formula; symmetry; system; functional; remark; specific surface energy [J m-2]
SrLiOF; Pnma; (001) surface plane; r2SCAN; -; 0.8
ZrSe; I41md; (112) surface; r²SCAN+rVV10; -; 1.6
ZrSr₂SiO₆; Fm3̄m; (100) surface plane; r2SCAN; -; 1.3
TaMgLaSrO₆; P2₁; (101) surface plane; r2SCAN; -; 1.5
MoLa₆Sb₂; P6̄2m; (213̄0) surface plane; r2SCAN; -; 0.7
NiZrB₂; Cmcm; (111) surface plane, NM calculation; r2SCAN; -; 2.8
ordered RhIn₀.₅Ga₀.₅; P4/mmm; (102) surface plane; r²SCAN+rVV10; -; 1.6
Sn₄Rh; P3₁21; (101̄0) surface plane; r2SCAN; -; 0.8
Ag₆TeO₈; R3̄; (112̄3) surface plane; r2SCAN; -; 0.6
Gd4Au2O9; Pbcn; (010) surface; r2SCAN; -; 1.2
Ca2GeO4; Pbam; (101) surface; r2SCAN; -; 0.8
ordered Sn₀.₇₅Ge₀.₂₅O₂; Cmmm; (010) surface plane; r2SCAN; -; 1.3
Ag₂Pt; Cmcm; (001) surface plane; r²SCAN+rVV10; -; 1.4
As₂Se₂S; C2/m; (001) surface plane; r²SCAN+rVV10; -; 0.3
BeLa₂GeO₆; Fm3̄m; (210) surface plane; r2SCAN; -; 1.0
TlNbO3; P1; (110) surface; r2SCAN; -; 0.6
YPt2Sn; P63/mmc; (11-20) surface; r2SCAN; -; 1.3
C₂O₇S; P2₁; (100) surface plane; r²SCAN+rVV10; -; 0.1
Ta₁₂Na₅N₂₀; C2/m; (001) surface plane; r2SCAN; -; 1.2
AlMg₁₄CuO₁₆; Pmmm; (001) surface plane; r2SCAN; may be polar; 1.1
PtMo₅Ta₆; Immm; (100) surface plane; r2SCAN; -; 2.9
sodium zinc orthosilicate; Pc; (010) surface plane; r2SCAN; -; 0.7
Al₄GaTi₂Ge; C2/m; (001) surface plane; r2SCAN; -; 1.6
Cs24Sn7As2Te23; P1; (11-1) surface; r2SCAN; -; 0.2